Computed values

ordered Sc$_{0.5}$In$_{0.25}$Al$_{0.25}$N (Pmm2), neutral vacancy on the nitrogen sublattice (site 1 of 4), 32-site supercell, all Δμ = 0 relative to the elemental phases / vdW-DF2 (remark: doubtful: it includes the strain energy of another functional's geometry) / formation energy: 2.9 eV
SnSi$_2$Ge$_3$ (Cm), neutral silicon-on-germanium antisite (next to 1 Ge, 1 Si and 2 Sn), 36-site supercell, all Δμ = 0 relative to the elemental phases / SevenNet-0 (machine-learned potential) / formation energy: 0.1 eV